[ωB97M-V//ωB97X-D3(BJ)] the gas-phase ion-pair formation e⁻ + Hf(OMe)4(PMe3) → Hf(OMe)4⁻ + PMe3⁺ + e⁻ (remark: not checked against measurements): thermochemical threshold energy at 0 K = 9.05 eV
[rev-vdW-DF2] pristine Mo(110), band of the rock of CH3 bonded to C (mixed with the bend of CH bonded to two C and three Mo; bend of CH bonded to two C, Mo and Pt; one mode per cell) at the reacting site after the step Pt(MeCp)Me3 → Pt(MeCp)Me2* + Me*, cell area 1.1 nm² (remark: such values missed their lab check in r2SCAN+rVV10; other bonds also changed, which the equation doesn't show; the product may have lower forms): harmonic wavenumber = 995 cm-1
[RPBE] a 5-atom Bi cluster on Al(111), unreacted with the surface (remark: the same calculation in r2SCAN+rVV10 missed its lab check): energy of the heaped or upright form less the flat-lying form = 0.42 eV
[r2SCAN] amorphous indium gallium zinc oxide with an atomic ratio of In:Ga:Zn = 2:3:1, O atom (bonded to 1 In and 2 Ga; 3.06 Å from the defect) at an O vacancy (charge +2; the missing O was bonded to 2 Ga and 1 Zn; nearest metals Ga at 2.0 Å, Zn at 2.1 Å, Zn at 2.7 Å, Ga at 3.2 Å and Ga at 3.2 Å) (remark: such values missed their lab check; a learned potential made the glass; includes a lasting rearrangement of the glass): quadrupole coupling C_Q of ¹⁷O = -4.17 MHz, field-gradient asymmetry η = 0.89
[PBEsol] a-Al2O3 surface at a coverage of 7.2 OH/nm², band of the Al-O stretch of OH bonded to Al (mixed with the bend of OH bonded to Al; the 2nd highest in wavenumber of 3 such; one mode per cell), cell area 1.1 nm² (remark: one small patch, and a learned potential made the glass): mean length of the stretching bonds = 1.747 Å
[r²SCAN+rVV10 on rescaled rev-vdW-DF2 geometries] O absorbed interstitially just under the (10-11) surface of Ru, least strongly bound atom of the O adlayer (10.6 nm⁻², 7 per cell), lowest-energy site at a depth of up to 2.15 Å, other adatoms remaining on the surface (remark: the same calculation in rev-vdW-DF2 missed its lab check on pure metals; a host atom moved far off its site): energy relative to O on the surface = 2.23 eV
[optB86b-vdW on r²SCAN geometries] MoC in P-6m2, hexagonal, tin substitutional on molybdenum (remark: not checked against measurements): solution energy (against bulk Sn and bulk Mo) = 5.35 eV
[r2SCAN] amorphous indium gallium zinc oxide with an atomic ratio of In:Ga:Zn = 2:1:2, O atom (bonded to 1 In and 2 Zn; 3.43 Å from the defect) at an O vacancy holding one H (charge +1; as H on metal; the missing O was bonded to 2 In and 1 Ga; nearest metals In at 2.0 Å, Ga at 2.0 Å, In at 2.1 Å, Ga at 3.2 Å and Zn at 3.6 Å) (remark: not checked against measurements; a learned potential made the glass; includes a lasting rearrangement of the glass; without the cell's charged background, about 0.2 eV higher per unit of positive charge; with the core hole its sign may differ): initial-state O 1s binding-energy shift (relative to its element's mean in the defect-free film) = -0.81 eV, initial-state O 1s binding-energy shift (relative to the same atom without the defect) = -0.03 eV
[r²SCAN+rVV10] pristine β-Si3N4(0001), surface N atom (bonded to H and 2 Si; 0.4 Å below the adsorbate-free surface's top heavy atom; one of 2 alike) beside reacted SiH2(NHtBu)2 (split into C8H19N2Si (on N and Si), H (on Si) and 2 × H (on N)), at a coverage of 0.67/nm² (remark: the surface is metastable, as it has a lower form; other products may be lower): bond length N-H = 1.01 Å, bond length N-Si = 1.68 Å
[LAK on r²SCAN geometries] InGaZnO4 (amorphous, quench rate = 3 K/ps), In atom (neighbours O at 2.05, 2.07, 2.18, 2.29 and 2.31 Å; nearest metal Ga at 3.11 Å; 2.08 Å from the defect) at an O vacancy holding one H (charge 0; as H on metal; the missing O was bonded to 1 In, 1 Ga and 2 Zn; nearest metals Ga at 2.0 Å, In at 2.1 Å, Zn at 2.1 Å, Ga at 2.9 Å and Zn at 3.3 Å) (remark: a learned potential made the glass; this form is never the stable one in HSE06): net s spin on the atom (in its PAW sphere) = 0.021 electrons, net p spin on the atom (in its PAW sphere) = 0.030 electrons, net d spin on the atom (in its PAW sphere) = 0.016 electrons
[LAK ΔSCF on r²SCAN geometries] amorphous ternary oxide containing indium and zinc in a mole ratio of 1 to 2, Zn atom (neighbours O at 1.93, 1.97, 2.02 and 2.09 Å; nearest metal Zn at 2.65 Å), pristine, quenched model 3 (remark: not checked against measurements; a learned potential made the glass): core-level Zn 2p binding-energy shift (relative to its element's mean in the defect-free film) = 0.14 eV
[PBEsol on rescaled r²SCAN geometries] NbP in I4_1md, tetragonal, free-standing (112) slab, 0.66 nm thick,, asymmetric slab of 6 atomic layers, ordered N adlayer of 3.4 atoms/nm² on the Nb-terminated top surface, T = 300 K, transport along [1-10] (remark: not checked against measurements; functionals differ widely on its moments; very sensitive to the Fermi level): ballistic conductance per width (Fermi level shifted by -0.2 eV) = 2.23 G₀/nm, ballistic conductance per width (Fermi level shifted by -0.1 eV) = 2.02 G₀/nm, ballistic conductance per width (Fermi level shifted by +0.1 eV) = 3.22 G₀/nm, ballistic conductance per width (Fermi level shifted by +0.2 eV) = 3.41 G₀/nm
[transition-state theory with Eckart tunneling on r²SCAN-D4//ωB97X-D3(BJ)] gas-phase protolysis Sc(Me-amd)Cp2 + HCOOH → Sc(Me-amd)(HCOO)Cp + CpH, Me-amd: N,N'-dimethylacetamidinate (remark: the same calculation in ωB97M-V missed its lab check on rates): log10 of the rate constant in cm³ molecule⁻¹ s⁻¹ (100 °C, high-pressure limit) = -15.5, log10 of the rate constant in cm³ molecule⁻¹ s⁻¹ (200 °C, high-pressure limit) = -15.4, log10 of the rate constant in cm³ molecule⁻¹ s⁻¹ (300 °C, high-pressure limit) = -15.3, log10 of the rate constant in cm³ molecule⁻¹ s⁻¹ (400 °C, high-pressure limit) = -15.1
[transition-state theory on HSE06-D3(BJ)//r²SCAN+rVV10 with a CCSD(T) cluster correction] hydrogen-covered germanium (111) surface, reaction GaCH3(g) + H* → GaH(CH3)* (insertion in a surface bond) at a surface Ge atom, 1.25 nm² surface cell (remark: not checked against measurements): log10 of the rate of crossing the barrier in s⁻¹ (from the gas at 1 Torr, per free site, 300 °C) = -3.2, log10 of the rate of crossing the barrier in s⁻¹ (from the gas at 1 Torr, per free site, 400 °C) = -2.3, log10 of the rate of crossing the barrier in s⁻¹ (from the gas at 1 Torr, per free site, 500 °C) = -1.7, log10 of the rate constant of crossing the barrier in s⁻¹ (from the adsorbed state, 300 °C) = 4.1, log10 of the rate constant of crossing the barrier in s⁻¹ (from the adsorbed state, 400 °C) = 5.3, log10 of the rate constant of crossing the barrier in s⁻¹ (from the adsorbed state, 500 °C) = 6.1
[HSE06-D3(BJ)//r²SCAN+rVV10] β-phase Ga2O3(010) surface after hydroxylation, with areal densities of 5.8 nm⁻² for terminal OH and 5.8 nm⁻² for bridging OH, reaction O-H* + O-Ga(NMe2)2* → (O)2Ga(NMe2)* + HNMe2 (later ligand exchange; following O-H* + Ga(NMe2)3 → O-Ga(NMe2)2* + HNMe2; the grafted Ga is bonded to one O and one OH of the surface), 1.37 nm² surface cell (remark: not checked against measurements; other bonds change too): reaction energy (to the separated products) = 0.86 eV, reaction energy (to the adsorbed products, before desorption) = 0.21 eV, desorption energy of the gaseous product = 0.65 eV
[LDA on r²SCAN+rVV10 geometries] wurtzite-phase Al0.67Sc0.33N(0001) layer between two platinum (111) contacts held at the same potential, 8 cation planes thick, ordered alloy with zigzag chains of the rarer cation, fcc Pt strained to fit the film, single domain, with 1/3 F added for each outermost cation at its top interface, polarized toward the top interface (remark: not checked against measurements): shift of the top interface's electron barrier from the stoichiometric interface's = -1.16 eV
[r2SCAN] monoclinic HfO2 in P2_1/c, monoclinic, complex formed by a carbon substitutional on oxygen and a lanthanum substitutional on hafnium, O site (3 × Hf, 2.04–2.14 Å), q = +3 (remark: such values missed their lab check): initial-state O 1s binding-energy shift from the perfect crystal (one atom 2.9 Å from the defect's centre, the 2nd highest in value of 3 sorts there) = 0.57 eV, initial-state O 1s binding-energy shift from the perfect crystal (one atom 2.9 Å from the defect's centre, the highest in value of 3 sorts there) = 3.27 eV, initial-state O 1s binding-energy shift from the perfect crystal (one atom 3.3 Å from the defect's centre) = 0.17 eV, initial-state O 1s binding-energy shift from the perfect crystal (one atom 3.5 Å from the defect's centre) = 0.86 eV, initial-state O 1s binding-energy shift from the perfect crystal (one atom 3.7 Å from the defect's centre, the lower in value of 2 sorts there) = 0.24 eV, initial-state O 1s binding-energy shift from the perfect crystal (one atom 3.7 Å from the defect's centre, the higher in value of 2 sorts there) = 0.69 eV
[LAK on r²SCAN geometries] amorphous In-Ga-Zn oxide (In:Ga:Zn = 3:1:2), O atom (bonded to 1 In, 1 Ga and 2 Zn; 3.17 Å from the defect) at interstitial H (charge -1; as H on metal; nearest metals In at 1.9 Å, In at 2.0 Å, Zn at 2.3 Å, Zn at 2.8 Å and In at 3.2 Å) (remark: such values missed their lab check; a learned potential made the glass; usually not the lowest form at this charge; the sign means little, as η is near 1): quadrupole coupling C_Q of ¹⁷O = -2.10 MHz
[HSE06 on r²SCAN geometries] AlV2C in P6_3/mmc, hexagonal, interstitial silver diffusion (remark: not checked against measurements; a hybrid on so coarse a k-mesh is unreliable in a metal): migration barrier (within the (001) plane) = 0.33 eV
[transition-state theory with Eckart tunneling on PBE0-D3(BJ)//ωB97X-D3(BJ)] homogeneous gas-phase protolytic reaction between GaH(C2H5)2 and H2 producing GaH2(C2H5) and C2H6 (remark: the same calculation in ωB97M-V missed its lab check on rates): log10 of the rate constant in cm³ molecule⁻¹ s⁻¹ (100 °C, high-pressure limit) = -27.4, log10 of the rate constant in cm³ molecule⁻¹ s⁻¹ (200 °C, high-pressure limit) = -24.3, log10 of the rate constant in cm³ molecule⁻¹ s⁻¹ (300 °C, high-pressure limit) = -22.3, log10 of the rate constant in cm³ molecule⁻¹ s⁻¹ (400 °C, high-pressure limit) = -20.8
[ωB97M-V//ωB97X-D3(BJ)] homogeneous gas reaction in which Pt(CH2CHCH2)2 oxidatively adds HBr to afford PtH(CH2CHCH2)2Br: Eckart tunneling factor at the highest transition state (100 °C) = 1.2, Eckart tunneling factor at the highest transition state (200 °C) = 1.1, Eckart tunneling factor at the highest transition state (300 °C) = 1.1, Eckart tunneling factor at the highest transition state (400 °C) = 1.1
[binary-encounter-Bethe (BEB) theory on G0W0 levels//ωB97X-D3(BJ)] gaseous Si(NMe2)2(NEtMe), name: bis(dimethylamido)(ethylmethylamido)silicon (remark: not checked against measurements): electron-impact ionization rate coefficient (Maxwellian electrons, kT = 2 eV) = 1.6e-15 m³/s, electron-impact ionization rate coefficient (Maxwellian electrons, kT = 3 eV) = 9.2e-15 m³/s, electron-impact ionization rate coefficient (Maxwellian electrons, kT = 5 eV) = 5e-14 m³/s, electron-impact ionization rate coefficient (Maxwellian electrons, kT = 10 eV) = 2.4e-13 m³/s
[HSE06 on r²SCAN+rVV10 geometries] Pca2₁ ZrO2 with 12.5% Ti on the cation sites, epitaxially strained to the (001) plane of the polar phase at +2% biaxial strain, in its own lowest-energy orientation, single Zr28Ti4O64 SQS (remark: not checked against measurements): theoretical band gap (counting any defect levels) = 4.76 eV
[r²SCAN+rVV10] amorphous SiO2 with 1.4 free OH per nm², top Si atom (originally bonded to 4 O) carrying 1 tfac (the surface has 1 H on its O atoms; tfac = trifluoroacetylacetonate), 1.45 nm² cell (remark: one patch of a glass that a learned potential made; the site is in a strained three-membered ring; the surface is metastable, as it has a lower form): outward displacement of the Si atom = -0.22 Å
[LC-ωPBE-D3(BJ)/SMD//B3LYP-D4] the aqueous oxidation of the Ge-H bond of GeH(GeH3)2-H (a cluster model of germanium) by Cl2, 3 further explicit waters, etchant at 1 mol/L, one-step oxidation (remark: this method missed its lab check): Gibbs energy of the product complex relative to the separated reactants (25 °C) = -285.2 kJ/mol
[HSE06] zinc-blende Si0.5Ge0.5, mercury substitutional on silicon, an ordered alloy, charge 0, spin 1, about C3v symmetry, nucleus: Ge with 3 Si at 2.36 to 2.39 Å and 1 Hg at 2.59 Å, with the most spin, mean of 3 alike (remark: the ground state is unsure): net spin on the atom (in its Voronoi cell) = 0.238 electrons, net s spin on the atom (in its PAW sphere) = 0.010 electrons, net p spin on the atom (in its PAW sphere) = 0.130 electrons, net d spin on the atom (in its PAW sphere) = 0.003 electrons
[r²SCAN on r²SCAN+rVV10 geometries] Ir(111), with a quarter layer of O in fcc hollows (2×2), Cl atom (bonded to Mo; Cl-Mo 2.26 Å; one of 2 alike) of intact adsorbed MoCl5, coverage 0.98 per nm² (remark: may be in another magnetic state; at best metastable, as a reacted form is lower; a bond of the surface opens): Bader charge of Cl (ground state) = -0.41 e, Bader charge of Cl (with the core hole, counting its charge) = 0.07 e, adsorbate's gain of Bader electrons with the core hole (which overstates the charge transfer) = 0.82
[B3LYP-D4/C-PCM] second intermediate in the aqueous cleavage of the Si-O bond of Si(OH)3-OHf(OH)3 (a cluster model of a silicate of Hf) by F⁻, 3 further explicit waters, etchant at 1 mol/L, associative path; at this point: adduct: Si-O distance (bond to the leaving group) = 1.829 Å, Si-F distance (new bond) = 1.720 Å, angle between the new bond and the bond to the leaving group = 177 degrees
[rev-vdW-DF2] NiN adsorbed on Al-terminated Ni2Al3(10-11): net Bader charge on the adsorbate = -2.51 e, work function change on adsorption (one adsorbate per 1.21 nm²) = 0.06 eV, highest harmonic wavenumber of the adsorbate = 692 cm-1
[TASK] interstitial Ga atom in the vicinity of the a-HfO2/a-InGaZn4O7 interface, 0.1 Å from interface 2 in a-HfO2, bonded to 5 O for q = +3 and to 5 O for q = +1 (remark: one site in one model; the same calculation in HSE06 missed its lab check): effective correlation energy U (charge +2) = -2.17 eV
[HISS] O vacancy with added NH near the a-HfO2/a-In2O3 interface, z = 2.4 Å into amorphous In2O3, with z = 0 at interface 1 (remark: one site in one model; the passivant doesn't stay bonded at the defect; the defect moves or rebonds away from this site; includes a wider rearrangement of the stack; the same calculation in HSE06 missed its lab check): transition level above valence band of amorphous In2O3 (+6/+5) = 1.44 eV, transition level above valence band of amorphous In2O3 (+5/+3) = 1.94 eV
[PW6B95-D3(BJ)//ωB97X-D3(BJ)] gas-phase protolysis Si(CH3)2(N(CH3)2)(OCH3) + CH3OH → Si(CH3)(N(CH3)2)(OCH3)2 + CH4 (remark: the same calculation in ωB97M-V missed its lab check on activation energies): activation enthalpy at 298 K (from separated reactants, singlet path) = 162.9 kJ/mol